DFT results

formula  case  functional  remark  result
second transition state in the aqueous oxidation of the In-As bond of In(OH)2(H2O)-AsH2 (a cluster model of InAs) by Cl2  3 further explicit waters, etchant at 1 mol/L, multistep oxidation; at this point: In-As breaks and 3 H transfers  ωB97M-V/SMD//B3LYP-D4  -  Wiberg bond order (WBO) of the indium–arsenic bond to the leaving group 0.08; intrinsic atomic orbital partial charge on the central indium atom 1.45 e; IAO charge q(As) of the leaving atom 0.47 e
first TS of the aqueous In(OH)2(H2O)-AsH2 + H2SO4 reaction (In-As bond breaking, cluster model of InAs)  3 further explicit waters, etchant at 1 mol/L, its parts already together, a path on which the metal first binds the new group; at this point: In-O forms  ωB97M-V/SMD//B3LYP-D4  a structure keeps a stray imaginary mode  Wiberg bond order (WBO) of the indium–arsenic bond to the leaving group 1.05; intrinsic atomic orbital partial charge on the central indium atom 1.29 e; IAO charge q(As) of the leaving atom -0.04 e; In-O WBO (bond being formed) 0.11
third transition state in the aqueous oxidation of the In-As bond of In(OH)2(H2O)-AsH2 (a cluster model of InAs) by H2O2  3 further explicit waters, etchant at 1 mol/L, multistep oxidation; at this point: In-As breaks  ωB97M-V/SMD//B3LYP-D4  -  Wiberg bond order (WBO) of the indium–arsenic bond to the leaving group 0.14; intrinsic atomic orbital partial charge on the central indium atom 1.60 e; IAO charge q(As) of the leaving atom 0.62 e
third intermediate in the aqueous cleavage of the In-As bond of In(OH)2(H2O)-AsH2 (a cluster model of InAs) by HF2⁻  3 further explicit waters, etchant at 1 mol/L, a path on which the metal first binds the new group; at this point: with the bond whole and a new group other than water on the metal  ωB97M-V/SMD//B3LYP-D4  -  Wiberg bond order (WBO) of the indium–arsenic bond to the leaving group 0.59; intrinsic atomic orbital partial charge on the central indium atom 1.47 e; IAO charge q(As) of the leaving atom 0.33 e